Simulation summary

At the r²SCAN level, Ca2Pd4ZnSn3 (space group P-4m2) shows a Sn 5p electron count per atom (filled states) of 3.1 and an occupied Sn 5p band center relative to the Fermi level of -2.83 eV.
According to r²SCAN+rVV10, Cs$_2$Pd$_3$Po$_4$ (space group #69) has a ΔE$_f$ of -0.6 eV per atom.